{"formula": "Ti₄Ru₅Sn", "sg": "P4/mmm", "xc": "r2SCAN+D3(BJ)-ATM", "DOS within ~0.2 eV of EF [states/eV per atom]": 0.182}
{"formula": "La₂CuSi (112̄0)", "sg": "R3m", "case": "6.3 Å slab", "xc": "r2SCAN", "DOS within ~0.2 eV of EF [states/eV per atom]": 0.835}
{"formula": "MgGa2", "sg": "P63/mmc", "case": "(0001) surface, 13.6 Å film", "xc": "HSE06", "remark": "doubtful", "DOS within ~0.2 eV of EF [states/eV per atom]": 0.326}
{"formula": "Zr₂PtGa₂ (1 0 0)", "sg": "P4/mbm", "case": "6.5 Å slab", "xc": "PBEsol", "DOS within ~0.2 eV of EF [states/eV per atom]": 0.922}
{"formula": "L12 TaIr3", "sg": "Pm-3m", "case": "(311) surface, 4.7 Å film", "xc": "LDA", "DOS within ~0.2 eV of EF [states/eV per atom]": 0.879}
{"formula": "Ti₃FeIr₂ (1 0 1)", "sg": "P4/mmm", "case": "5.6 Å slab", "xc": "TASK", "remark": "doubtful", "DOS within ~0.2 eV of EF [states/eV per atom]": 0.489}
{"formula": "Ag₅Cu (0 1 0)", "sg": "Amm2", "case": "8.4 Å slab", "xc": "vdW-DF2", "DOS within ~0.2 eV of EF [states/eV per atom]": 0.319}
{"formula": "FeIr₂Rh (1 0 0)", "sg": "I4/mmm", "case": "7.6 Å slab", "xc": "PBEsol", "DOS within ~0.2 eV of EF [states/eV per atom]": 1.226, "spin polarisation in the vicinity of the Fermi level [%]": -1.65, "max. atomic spin moment ms [Bohr magnetons]": 2.952}
{"formula": "MgScRhPt (1 1 0)", "sg": "F4̄3m", "case": "6.7 Å slab", "xc": "PBEsol", "DOS within ~0.2 eV of EF [states/eV per atom]": 0.453}
{"formula": "BaZn (112̄0)", "sg": "P6₃/mmc", "case": "11.5 Å slab", "xc": "BEEF-vdW", "DOS within ~0.2 eV of EF [states/eV per atom]": 0.878}
{"formula": "Li", "case": "film with its surfaces parallel to the (0001) planes, approximately 15 Å thick, with Mg on the outermost Li sites", "xc": "HSE06", "DOS within ~0.2 eV of EF [states/eV per atom]": 0.434}
{"formula": "Ca₂Au₂Al", "case": "film with its surfaces parallel to the (100) planes, ca. 15 Å thick, in the ordered crystal's own setting, outermost Au sites occupied by Hg", "xc": "vdW-DF-C09", "DOS within ~0.2 eV of EF [states/eV per atom]": 0.566}
{"formula": "Pt₄NiAg (1 1 0)", "sg": "P4/mmm", "case": "5.8 Å slab", "xc": "BEEF-vdW", "DOS within ~0.2 eV of EF [states/eV per atom]": 1.428, "spin polarisation in the vicinity of the Fermi level [%]": -23.98, "max. atomic spin moment ms [Bohr magnetons]": 0.702}
{"formula": "SrCu2As2", "sg": "P4/nmm", "case": "(100) surface, 10.6 Å film", "xc": "PBEsol", "DOS within ~0.2 eV of EF [states/eV per atom]": 0.325}
{"formula": "MoFe₂Pt₃ (1 0 1)", "sg": "P4/mmm", "case": "10.5 Å slab", "xc": "PBEsol", "DOS within ~0.2 eV of EF [states/eV per atom]": 0.949, "spin polarisation in the vicinity of the Fermi level [%]": -33.52, "max. atomic spin moment ms [Bohr magnetons]": 3.070}
{"formula": "PdNiZnIn", "sg": "F-43m", "case": "(110) surface, 6.5 Å film", "xc": "LDA", "DOS within ~0.2 eV of EF [states/eV per atom]": 0.518}
{"formula": "Sr₄Sn₂Bi₅ (1 0 0)", "sg": "P2/m", "case": "16.0 Å slab", "xc": "MS0", "remark": "doubtful", "DOS within ~0.2 eV of EF [states/eV per atom]": 0.579}
{"formula": "NiAu₄Cu₅ (1 1 0)", "sg": "P4/mmm", "case": "8.2 Å slab", "xc": "PBEsol", "remark": "doubtful", "DOS within ~0.2 eV of EF [states/eV per atom]": 0.432}
{"formula": "AgCu", "sg": "P4/mmm", "xc": "r2SCAN+D4", "DOS within ~0.2 eV of EF [states/eV per atom]": 0.270}
{"formula": "Rh₂In₂Sn", "case": "film with its surfaces parallel to the (101̄0) planes, ca. 8 Å thick, in the ordered crystal's own setting, outermost In sites occupied by Ga", "xc": "HSE06", "DOS within ~0.2 eV of EF [states/eV per atom]": 0.354}
{"formula": "TiPSe", "sg": "Immm", "xc": "v2-sregTM", "DOS within ~0.2 eV of EF [states/eV per atom]": 0.175}
{"formula": "AgCu3", "sg": "Imma", "case": "(001) surface, 14.8 Å film", "xc": "PBEsol", "remark": "doubtful", "DOS within ~0.2 eV of EF [states/eV per atom]": 0.305}
{"formula": "Ag₂Cu", "sg": "P4/nmm", "xc": "PBEsol", "DOS within ~0.2 eV of EF [states/eV per atom]": 0.280}
{"formula": "TiV₅Mn₄", "sg": "P4/mmm", "xc": "LDA", "DOS within ~0.2 eV of EF [states/eV per atom]": 0.547}
{"formula": "Au₂CuSn₄ (0 0 1)", "sg": "C2/m", "case": "5.9 Å slab", "xc": "r2SCAN", "DOS within ~0.2 eV of EF [states/eV per atom]": 0.381}
{"formula": "SrCa₃Zn₂ (1 1 0)", "sg": "P4mm", "case": "7.9 Å slab", "xc": "r2SCAN", "remark": "doubtful", "DOS within ~0.2 eV of EF [states/eV per atom]": 0.876}
{"formula": "Ti₄MoBi (1 0 0)", "sg": "C2/m", "case": "14.3 Å slab", "xc": "HSEsol", "DOS within ~0.2 eV of EF [states/eV per atom]": 0.568}
{"formula": "TiNiGeSi", "sg": "Pmn21", "case": "(100) surface, 7.7 Å film", "xc": "LDA", "DOS within ~0.2 eV of EF [states/eV per atom]": 0.529}
{"formula": "TiSnS₂Se₂ (1 1 0)", "sg": "Imm2", "case": "5.1 Å slab", "xc": "PBEsol", "DOS within ~0.2 eV of EF [states/eV per atom]": 0.265}
{"formula": "MgAg₂Cu (1 0 0)", "sg": "I4/mmm", "case": "6.0 Å slab", "xc": "PBEsol", "DOS within ~0.2 eV of EF [states/eV per atom]": 0.336}
{"formula": "Mg₃Ga (112̄0)", "sg": "P6̄m2", "case": "4.8 Å slab", "xc": "HSE06", "DOS within ~0.2 eV of EF [states/eV per atom]": 0.341}
{"formula": "D019 Ni₃In (0001)", "case": "10.4 Å slab", "xc": "optB88-vdW", "DOS within ~0.2 eV of EF [states/eV per atom]": 1.273, "spin polarisation in the vicinity of the Fermi level [%]": -48.42, "max. atomic spin moment ms [Bohr magnetons]": 0.256}